Task: estimate the r²SCAN result for O8 Si1 Sn6 (space group F-43m).
Answer: ΔHf -1.67 eV atom⁻¹